Relaxed structures from a DFT study of Ge on In's site at the P core of the 90° Shockley partial in InP (F-43m)

They can include metastable forms and reference structures, such as a clean host or a free molecule. Learned potentials proposed many of the starting structures, and made any amorphous part.

The defect in the dipole's cell (GeIn287P288, charge +1), relaxed in r2SCAN:
576
Lattice="20.4103 -20.5032 0.021 22.9027 20.5032 -0.0398 0 0 16.707" pbc="T T T"
P 11.419 -10.673 0.023
P 21.14 -7.262 0.001
In 8.952 -6.368 0.017
In 23.548 -6.396 -0.001
In 30.709 -6.435 0.022
P 8.849 -3.813 0.015
P 23.703 -3.834 -0.006
In 3.962 -2.977 0.008
In 18.932 -2.985 -0.004
In 1.113 0.432 0.005
In 8.185 0.405 0.034
P 36.874 2.895 -0.021
P 22.071 2.996 -0.011
In 17.376 3.899 -0.007
In 24.486 3.869 -0.014
P 31.886 6.35 0.036
P 17.441 6.445 0.003
P 24.598 6.424 -0.006
In 34.308 7.248 -0.004
In 19.83 7.284 -0.004
In 27.018 7.268 0
P 12.645 9.792 -0.016
P 19.84 9.84 0.005
P 27.053 9.829 -0.004
In 15.038 10.616 0.029
In 22.239 10.692 -0.009
In 29.473 10.685 0.009
P 29.44 13.247 -0.013
P 22.185 13.251 -0.012
In 24.592 14.106 -0.02
P 24.447 16.662 -0.036
P 3.532 -0.44 0.066
In 31.869 3.771 0.109
P 14.995 13.175 0.088
In 14.545 0.592 0.194
In 33.219 -3.068 0.287
P 33.94 -0.608 0.918
In 12.055 0.594 1.462
P 36.005 -0.617 1.767
P 12.754 -3.72 1.928
In 12.674 -6.298 2.03
P 30.057 -0.498 2.002
In 25.387 0.45 1.99
P 11.425 3.039 2.011
In 6.756 3.894 2.031
In 13.786 3.941 2.045
In 9.062 7.276 2.028
P 20.791 16.649 2.032
In 23.197 17.513 2.038
P 22.84 20.06 2.047
P 17.624 -17.503 2.092
In 20.04 -16.643 2.095
P 19.914 -14.091 2.093
P 27.08 -14.062 2.065
In 15.032 -13.267 2.098
In 22.322 -13.238 2.09
P 15.038 -10.689 2.093
P 22.288 -10.681 2.087
P 29.445 -10.683 2.075
In 31.854 -9.909 2.088
In 10.217 -9.765 2.117
In 17.466 -9.823 2.094
In 24.687 -9.819 2.086
P 31.84 -7.368 2.093
P 17.52 -7.257 2.098
P 24.726 -7.263 2.083
P 10.232 -7.179 2.103
In 19.946 -6.402 2.091
In 27.125 -6.421 2.081
P 27.255 -3.861 2.064
P 5.216 -3.816 2.108
P 20.105 -3.841 2.095
In 36.494 -3.125 2.082
In 22.528 -2.963 2.078
In 29.654 -3.042 2.076
In 7.644 -2.916 2.142
In 15.282 -2.928 2.058
P 15.907 -0.441 2.115
P 22.949 -0.422 2.057
In 4.784 0.43 2.132
In 18.279 0.426 2.106
In 40.858 0.459 2.054
P 4.391 2.976 2.071
P 18.507 2.984 2.081
P 25.709 2.997 2.062
In 35.548 3.707 2.076
In 28.162 3.828 2.072
In 20.897 3.859 2.083
P 35.512 6.305 2.066
P 21.003 6.418 2.087
P 28.243 6.394 2.082
P 13.839 6.477 2.079
In 30.678 7.237 2.13
In 16.244 7.262 2.091
In 23.404 7.283 2.085
P 16.242 9.812 2.112
P 23.435 9.843 2.085
P 30.707 9.818 2.096
In 18.623 10.685 2.081
In 25.847 10.7 2.083
P 18.564 13.255 2.069
P 25.809 13.262 2.074
In 20.964 14.093 2.069
In 28.228 14.128 2.078
In 34.215 -6.551 2.228
P 7.236 -0.378 2.252
P 33.035 2.884 2.253
P 34.166 -4.011 2.406
In 32.344 0.429 2.663
P 12.319 -0.42 3.853
In 28.831 0.427 4.036
In 37.104 0.443 4.02
In 11.644 -2.886 4.088
P 26.449 -0.438 4.126
P 39.569 -0.434 4.063
P 14.923 2.973 4.117
P 7.873 3.101 4.141
In 39.295 3.848 4.135
In 10.264 3.934 4.11
P 10.253 6.477 4.118
P 24.412 16.652 4.134
In 19.634 17.532 4.134
P 21.227 -17.518 4.182
In 23.629 -16.66 4.184
P 16.279 -14.1 4.181
P 23.505 -14.106 4.179
In 25.901 -13.253 4.172
In 18.702 -13.242 4.18
P 11.424 -10.685 4.194
P 18.68 -10.684 4.177
P 25.852 -10.7 4.173
In 28.248 -9.876 4.168
In 13.837 -9.767 4.172
In 21.094 -9.828 4.175
P 21.145 -7.269 4.173
P 28.247 -7.332 4.172
P 13.863 -7.184 4.151
In 30.656 -6.598 4.187
In 16.314 -6.363 4.182
In 23.549 -6.4 4.168
In 9.031 -6.239 4.196
P 30.65 -4.072 4.16
P 37.697 -3.897 4.181
P 16.436 -3.8 4.189
P 23.7 -3.843 4.161
P 9.061 -3.633 4.201
In 3.923 -2.991 4.181
In 18.904 -2.963 4.178
In 26.106 -2.986 4.151
P 3.535 -0.448 4.175
P 19.365 -0.431 4.233
In 1.137 0.436 4.153
In 14.716 0.399 4.192
In 21.792 0.443 4.176
P 29.359 2.946 4.181
P 22.086 2.996 4.166
P 36.853 2.978 4.154
In 17.31 3.831 4.16
In 24.503 3.861 4.155
P 17.407 6.393 4.177
P 24.615 6.424 4.166
P 31.881 6.353 4.244
In 34.314 7.232 4.162
In 12.65 7.281 4.167
In 19.796 7.265 4.168
In 27.034 7.284 4.167
P 12.637 9.823 4.173
P 19.815 9.828 4.168
P 27.078 9.853 4.167
In 15.044 10.606 4.21
In 22.216 10.684 4.168
In 29.503 10.733 4.176
P 22.161 13.244 4.159
P 29.507 13.314 4.161
In 17.384 14.048 4.185
In 24.568 14.097 4.156
In 31.847 3.778 4.335
P 15.023 13.148 4.263
In 8.359 0.583 4.381
In 32.928 -3.122 4.491
P 32.257 -0.634 5.13
In 10.845 0.584 5.652
P 30.178 -0.631 5.948
P 36.122 -0.501 6.146
In 29.584 -3.125 6.232
In 40.826 0.441 6.152
In 25.361 0.462 6.244
P 11.43 3.034 6.174
In 13.82 3.852 6.221
In 20.886 3.853 6.248
In 28.128 3.857 6.243
P 13.833 6.41 6.237
In 9.063 7.27 6.219
P 25.791 13.247 6.244
In 20.965 14.098 6.249
In 28.211 14.105 6.241
P 20.82 16.657 6.229
In 23.213 17.525 6.229
P 22.849 20.075 6.196
P 17.601 -17.514 6.265
In 20.023 -16.657 6.269
P 19.903 -14.102 6.271
P 27.079 -14.069 6.274
In 15.076 -13.217 6.27
In 22.313 -13.249 6.268
P 15.056 -10.653 6.257
P 22.277 -10.691 6.267
P 29.445 -10.685 6.259
In 31.847 -9.886 6.287
In 10.221 -9.771 6.283
In 17.483 -9.81 6.264
In 24.675 -9.829 6.258
P 17.535 -7.252 6.256
P 24.707 -7.275 6.261
P 31.841 -7.344 6.297
P 10.233 -7.184 6.279
In 27.107 -6.451 6.263
In 19.959 -6.401 6.26
In 12.674 -6.301 6.264
P 27.195 -3.897 6.258
P 5.183 -3.846 6.264
P 20.116 -3.845 6.253
P 12.743 -3.717 6.269
In 22.54 -2.974 6.255
In 36.507 -3.047 6.28
In 7.602 -2.925 6.265
In 15.251 -2.912 6.3
P 6.989 -0.437 6.315
P 22.958 -0.434 6.261
In 4.622 0.422 6.298
In 18.122 0.433 6.306
P 4.379 2.98 6.258
P 18.484 2.981 6.253
P 25.691 3.006 6.252
In 6.755 3.883 6.257
In 35.638 3.851 6.285
P 20.992 6.418 6.257
P 28.234 6.416 6.262
P 35.56 6.406 6.257
In 16.226 7.24 6.268
In 23.398 7.274 6.251
In 30.664 7.269 6.308
P 16.238 9.792 6.294
P 23.425 9.836 6.256
P 30.703 9.84 6.271
In 18.626 10.656 6.265
In 25.84 10.687 6.253
P 18.583 13.212 6.267
In 34.229 -6.538 6.363
P 15.661 -0.375 6.416
P 33.22 2.944 6.434
P 34.196 -3.992 6.48
In 33.844 0.473 6.823
P 10.573 -0.439 8.029
In 29.126 0.437 8.191
In 37.365 0.412 8.171
In 25.893 -13.204 8.346
P 25.87 -10.653 8.349
In 28.273 -9.824 8.344
P 13.897 -7.231 8.329
In 16.338 -6.394 8.35
P 16.489 -3.841 8.344
P 23.706 -3.834 8.35
In 18.935 -2.984 8.348
In 26.113 -2.96 8.345
In 11.268 -2.907 8.259
P 39.745 -0.451 8.281
P 19.367 -0.449 8.343
P 26.646 -0.431 8.26
In 21.768 0.447 8.327
P 7.931 2.978 8.322
P 22.071 2.997 8.339
P 29.392 2.977 8.311
P 15.001 3.107 8.334
In 10.291 3.888 8.274
In 17.376 3.9 8.347
In 24.487 3.869 8.338
In 39.295 3.859 8.327
P 10.251 6.437 8.3
P 24.598 6.425 8.344
In 12.652 7.24 8.324
P 12.644 9.785 8.336
P 27.051 9.829 8.346
In 22.23 10.7 8.346
P 29.437 13.247 8.338
P 22.17 13.26 8.344
In 24.58 14.109 8.336
P 24.428 16.664 8.327
In 19.633 17.5 8.33
P 21.215 -17.522 8.36
In 23.615 -16.658 8.362
P 16.282 -14.089 8.363
P 23.509 -14.099 8.357
In 18.704 -13.234 8.361
P 11.421 -10.674 8.379
P 18.677 -10.674 8.358
In 13.846 -9.8 8.354
In 21.092 -9.821 8.356
P 21.141 -7.26 8.355
P 28.3 -7.267 8.352
In 8.951 -6.369 8.369
In 23.549 -6.396 8.353
In 30.697 -6.436 8.37
P 30.783 -3.867 8.358
P 37.685 -3.922 8.386
P 8.847 -3.815 8.367
In 3.948 -2.98 8.365
P 3.529 -0.442 8.421
In 1.11 0.428 8.358
In 8.184 0.403 8.388
P 36.879 2.937 8.353
P 17.44 6.446 8.355
P 31.885 6.362 8.394
In 34.311 7.246 8.354
In 19.826 7.297 8.351
In 27.019 7.269 8.352
P 19.829 9.855 8.364
In 15.036 10.616 8.38
In 29.472 10.685 8.362
P 15.004 13.168 8.433
In 17.382 14.032 8.354
In 14.545 0.593 8.548
In 31.863 3.786 8.466
In 33.18 -3.086 8.626
P 33.928 -0.62 9.254
In 12.055 0.593 9.816
P 36 -0.625 10.096
P 12.754 -3.72 10.281
In 25.389 0.449 10.343
P 17.622 -17.505 10.447
P 19.913 -14.093 10.447
P 27.08 -14.062 10.419
In 22.321 -13.24 10.445
P 15.038 -10.691 10.449
P 22.287 -10.683 10.442
P 29.444 -10.684 10.428
In 31.853 -9.91 10.436
In 17.465 -9.824 10.449
In 24.686 -9.82 10.442
P 31.837 -7.369 10.44
P 24.724 -7.264 10.439
In 19.946 -6.403 10.445
In 27.122 -6.422 10.437
In 12.674 -6.298 10.383
P 27.245 -3.862 10.434
P 20.104 -3.842 10.449
In 22.528 -2.964 10.431
In 15.282 -2.929 10.41
P 30.052 -0.499 10.36
P 22.949 -0.422 10.409
In 40.854 0.456 10.385
P 4.391 2.976 10.424
P 11.425 3.038 10.365
P 18.507 2.984 10.434
P 25.708 2.996 10.414
In 35.548 3.701 10.449
In 28.161 3.828 10.425
In 6.755 3.894 10.384
In 13.786 3.939 10.399
In 20.897 3.859 10.434
P 35.512 6.3 10.431
P 21.003 6.418 10.436
P 28.242 6.394 10.435
P 13.839 6.476 10.434
In 9.062 7.276 10.38
In 16.244 7.259 10.444
In 23.404 7.283 10.436
P 23.435 9.843 10.433
In 25.847 10.699 10.434
P 25.809 13.261 10.424
In 20.964 14.092 10.438
In 28.228 14.127 10.43
P 20.787 16.648 10.445
In 23.194 17.512 10.419
P 22.838 20.059 10.403
In 20.037 -16.644 10.451
In 15.031 -13.269 10.454
In 10.217 -9.764 10.47
P 17.52 -7.258 10.453
P 10.232 -7.179 10.456
P 5.216 -3.817 10.459
In 36.489 -3.127 10.488
In 29.641 -3.042 10.455
In 7.643 -2.916 10.494
P 15.907 -0.441 10.469
In 4.784 0.43 10.485
In 18.28 0.426 10.459
In 30.676 7.239 10.488
P 16.243 9.809 10.464
P 30.706 9.819 10.451
In 18.623 10.684 10.458
P 18.565 13.253 10.471
In 34.215 -6.558 10.559
P 7.235 -0.378 10.606
P 33.033 2.885 10.604
P 34.159 -4.017 10.747
In 32.347 0.427 10.99
P 12.32 -0.42 12.207
In 11.645 -2.885 12.441
P 39.574 -0.43 12.412
In 28.832 0.431 12.392
In 37.092 0.367 12.353
P 21.23 -17.517 12.535
In 23.633 -16.658 12.537
P 16.27 -14.121 12.535
P 23.508 -14.104 12.533
In 18.693 -13.253 12.533
In 25.903 -13.25 12.525
P 11.422 -10.685 12.55
P 18.675 -10.693 12.531
P 25.856 -10.696 12.528
In 28.252 -9.872 12.521
In 13.836 -9.769 12.527
In 21.09 -9.832 12.529
P 21.142 -7.273 12.528
P 28.254 -7.328 12.527
P 13.862 -7.186 12.505
In 30.663 -6.595 12.535
In 16.313 -6.365 12.536
In 23.545 -6.401 12.524
In 9.032 -6.238 12.547
P 30.682 -4.07 12.53
P 16.434 -3.802 12.542
P 23.692 -3.844 12.519
In 3.936 -2.989 12.538
In 18.902 -2.964 12.53
In 26.096 -2.983 12.514
P 3.538 -0.446 12.529
P 26.45 -0.436 12.483
In 1.139 0.438 12.504
In 14.717 0.398 12.546
In 21.792 0.441 12.528
P 29.356 2.948 12.537
P 36.84 2.912 12.529
P 14.923 2.972 12.472
P 22.086 2.994 12.517
P 7.874 3.104 12.494
In 17.311 3.829 12.515
In 39.279 3.821 12.49
In 10.265 3.936 12.464
In 24.502 3.86 12.506
P 17.407 6.39 12.532
P 24.615 6.423 12.517
P 10.254 6.481 12.471
In 34.311 7.232 12.518
In 12.65 7.284 12.521
In 19.8 7.251 12.523
In 27.034 7.283 12.519
P 12.638 9.828 12.525
P 19.826 9.812 12.528
P 27.08 9.852 12.518
In 22.225 10.675 12.524
In 29.503 10.733 12.529
P 22.175 13.234 12.515
P 29.508 13.314 12.513
In 24.58 14.093 12.512
P 24.431 16.648 12.495
In 19.607 17.545 12.535
P 9.064 -3.632 12.552
P 19.364 -0.432 12.587
P 31.881 6.345 12.601
In 15.047 10.596 12.561
P 15.019 13.144 12.604
In 17.37 14.048 12.58
P 37.606 -3.847 12.709
In 8.36 0.586 12.734
In 31.848 3.767 12.689
In 32.963 -3.101 12.819
P 32.263 -0.637 13.469
In 10.846 0.586 14.005
P 30.188 -0.629 14.301
P 36.161 -0.676 14.512
In 40.834 0.447 14.502
P 11.43 3.036 14.528
P 22.853 20.075 14.548
P 17.607 -17.514 14.617
In 20.029 -16.655 14.622
P 19.903 -14.101 14.624
P 27.087 -14.06 14.627
In 15.074 -13.227 14.623
In 22.314 -13.248 14.622
P 15.054 -10.662 14.61
P 22.278 -10.69 14.621
P 29.461 -10.667 14.612
In 31.864 -9.864 14.639
In 10.219 -9.769 14.636
In 17.48 -9.816 14.617
In 24.677 -9.827 14.612
P 17.532 -7.257 14.61
P 24.71 -7.272 14.615
P 31.867 -7.309 14.648
P 10.232 -7.183 14.633
In 19.955 -6.403 14.614
In 27.111 -6.448 14.617
In 12.673 -6.301 14.618
P 27.203 -3.893 14.612
P 5.196 -3.845 14.618
P 20.11 -3.847 14.607
P 12.742 -3.717 14.623
In 29.592 -3.121 14.584
Ge 36.469 -3.063 14.642
In 22.532 -2.973 14.61
In 7.612 -2.922 14.618
P 22.955 -0.433 14.615
In 25.359 0.465 14.598
P 4.385 2.985 14.612
P 18.484 2.979 14.608
P 25.689 3.008 14.606
In 20.887 3.844 14.601
In 35.632 3.841 14.637
In 6.76 3.891 14.61
In 13.82 3.853 14.575
In 28.126 3.859 14.597
P 13.833 6.413 14.59
P 20.997 6.407 14.611
P 28.232 6.417 14.616
P 35.558 6.395 14.61
In 16.228 7.238 14.622
In 9.071 7.283 14.573
In 23.402 7.268 14.604
P 16.239 9.793 14.649
P 23.434 9.829 14.609
P 30.702 9.838 14.625
In 18.633 10.636 14.619
In 25.846 10.683 14.607
P 18.602 13.197 14.621
P 25.802 13.243 14.598
In 20.986 14.085 14.603
In 28.219 14.106 14.595
P 20.837 16.645 14.58
In 23.23 17.528 14.581
In 34.265 -6.531 14.709
In 15.25 -2.913 14.653
P 6.992 -0.435 14.668
In 4.626 0.427 14.651
In 18.121 0.431 14.66
In 30.663 7.266 14.662
P 34.322 -3.936 14.818
P 15.661 -0.376 14.769
P 33.23 2.905 14.785
In 33.846 0.419 15.189
P 10.574 -0.437 16.382
In 29.124 0.44 16.548
In 37.373 0.364 16.542
P 37.609 -3.866 16.568
In 11.27 -2.905 16.614
P 26.644 -0.429 16.612
P 39.763 -0.442 16.638
In 10.293 3.892 16.627
In 19.619 17.515 16.635
P 21.22 -17.519 16.712
In 23.62 -16.655 16.716
P 16.276 -14.104 16.716
P 23.512 -14.096 16.71
In 18.699 -13.241 16.715
In 25.897 -13.2 16.699
P 18.674 -10.68 16.711
P 25.876 -10.649 16.701
In 13.845 -9.802 16.706
In 21.09 -9.823 16.709
In 28.28 -9.819 16.697
P 28.311 -7.261 16.704
P 13.896 -7.233 16.682
In 16.336 -6.396 16.703
P 30.829 -3.864 16.688
P 16.487 -3.842 16.698
In 26.108 -2.958 16.694
P 19.366 -0.45 16.697
In 21.767 0.446 16.682
P 7.932 2.981 16.676
P 29.392 2.978 16.663
P 15.001 3.106 16.687
In 39.289 3.841 16.678
P 10.253 6.441 16.653
In 12.653 7.245 16.677
In 17.365 14.033 16.665
